* Y3LiCu2 [P4/mmm, No. 123]: optB88-vdW volume 22.1 A^3/atom
* LiTiRhPb [F-43m, No. 216], on the lattice of LiZrRhPb: HSE06 calculated band gap Eg 1.26 eV